Simulation summary

Compound  Space group  Method  Result
orthorhombic NbFeB  Pnma  r2SCAN  nearest-neighbour Fe–B distance 2.16 Å; nearest-neighbour Nb–B distance 2.41 Å
tetragonal MgFeRh4Al2  P4/mmm  r2SCAN  nearest-neighbour Fe–Rh distance 2.58 Å; nearest-neighbour Rh–Al distance 2.58 Å; nearest-neighbour Mg–Rh distance 2.62 Å
rhombohedral Y4Rh2Cu  R-3m  r2SCAN  nearest-neighbour Y–Rh distance 2.94 Å; nearest-neighbour Y–Cu distance 2.97 Å
cubic Sc12MgCo6  Im-3  r2SCAN  Co–Co nearest-neighbor distance 2.15 Å; nearest-neighbour Sc–Co distance 2.47 Å; nearest-neighbour Sc–Mg distance 3.24 Å